Task: estimate the GGA-PBE result for a sheet of NbTeSe.
Answer: vacuum work function 4.66 eV

Task: estimate the HSE03 result for a sheet of tungsten selenide W3Se4 (remark: doubtful: this k-mesh is coarse for a metal).
Answer: vacuum work function 4.57 eV

Task: estimate the GGA-PBE result for a sheet of VMoSeTe3 (in-plane strain: +1.2%, biaxial) (remark: doubtful).
Answer: vacuum work function 5.09 eV

Task: estimate the DFT-LDA result for a sheet of MoSSe.
Answer: vacuum work function 5.51 eV

Task: estimate the RPBE result for a sheet of iron iodide FeI2 (in-plane strain: -1.2%, biaxial).
Answer: vacuum work function 4.75 eV

Task: estimate the GGA-PBE result for a sheet of HfTiSe2Te2 (remark: doubtful).
Answer: vacuum work function 4.95 eV

Q: What does GGA-PBE give for a sheet of HfTaTe4 (+2% biaxial strain in its plane)?
A: The vacuum work function is 4.51 eV.

Q: What does r²SCAN give for a sheet of copper selenide CuSe?
A: The vacuum work function is 5.89 eV.

Q: What does DFT-LDA give for a sheet of GeGaSbTe4 (remark: doubtful)?
A: The vacuum work function is 5.24 eV.

Task: estimate the GGA-PBEsol result for a sheet of NiClI (remark: doubtful).
Answer: vacuum work function 4.73 eV

Task: estimate the r²SCAN result for a sheet of Sn2W2S4Te3Se (remark: doubtful).
Answer: vacuum work function 5.40 eV

Task: estimate the LDA+SOC result for a sheet of TiSSe (uniaxial strain of -1.2% in the sheet plane, transverse to the shortest primitive vector).
Answer: vacuum work function 5.73 eV

Q: What does HSEsol give for a sheet of chromium tantalum telluride CrTaTe4 (remark: doubtful: this k-mesh is coarse for a metal)?
A: The vacuum work function is 4.72 eV.

Task: estimate the GGA-PBE result for a sheet of tin molybdenum selenide SnMoSe4 (uniaxial strain of +0.8% in the sheet plane, transverse to the shortest primitive vector).
Answer: vacuum work function 5.29 eV

Task: estimate the GGA-PBEsol result for a sheet of NbSSe (remark: doubtful).
Answer: vacuum work function 5.68 eV

Q: What does GGA-PBEsol give for a sheet of NiO (on the lattice of SnO)?
A: The vacuum work function is 5.00 eV.

Task: estimate the optB88-vdW result for a sheet of niobium selenide NbSe2.
Answer: vacuum work function 5.71 eV

Q: What does r²SCAN give for a sheet of HfPtSeSTe2?
A: The vacuum work function is 4.67 eV.

Task: estimate the DFT-LDA result for a sheet of Mo2ReS5Se (+0.8% biaxial strain in its plane) (remark: doubtful).
Answer: vacuum work function 4.26 eV

Q: What does GGA-PBEsol give for a sheet of chromium telluride CrTe2 (uniaxial strain of +1% in the sheet plane, transverse to the shortest primitive vector)?
A: The vacuum work function is 5.09 eV.

Q: What does RPBE give for a sheet of TaWS3Se (+2% in-plane uniaxial strain perpendicular to the shortest lattice vector, other dimensions fixed) (remark: doubtful)?
A: The vacuum work function is 5.50 eV.

Q: What does RPBE give for a sheet of SbNbSe4?
A: The vacuum work function is 5.21 eV.

Task: estimate the GGA-PBEsol result for a sheet of titanium tin selenide Ti3SnSe8 (in-plane strain: +1%, biaxial).
Answer: vacuum work function 5.33 eV

Task: estimate the PBEsol+SOC result for a sheet of niobium telluride NbTe2 (in-plane strain: +2.4%, biaxial).
Answer: vacuum work function 5.14 eV

Q: What does r2SCAN+rVV10 give for a sheet of cerium telluride CeTe3?
A: The vacuum work function is 4.92 eV.

Q: What does GGA-PBE give for a sheet of MoS2?
A: The vacuum work function is 5.78 eV.

Task: estimate the DFT-LDA result for a sheet of GeSb2Se4 (in-plane strain: +4.8%, biaxial) (remark: doubtful).
Answer: vacuum work function 6.12 eV

Q: What does GGA-PBEsol give for a sheet of CdSnS3 (remark: doubtful)?
A: The vacuum work function is 6.60 eV.

Task: estimate the GGA-PBEsol result for a sheet of HfMoS4.
Answer: vacuum work function 6.16 eV

Q: What does DFT-LDA give for a sheet of molybdenum rhenium selenide MoReSe4 (in-plane strain: +0.5%, biaxial)?
A: The vacuum work function is 4.52 eV.

Q: What does r2SCAN+rVV10 give for a sheet of tantalum molybdenum sulfide TaMoS4?
A: The vacuum work function is 6.13 eV.

Q: What does GGA-PBE give for a sheet of HfZrSn2Se8 (+2.4% uniaxial strain in its plane, at right angles to a shortest lattice vector) (remark: doubtful)?
A: The vacuum work function is 5.73 eV.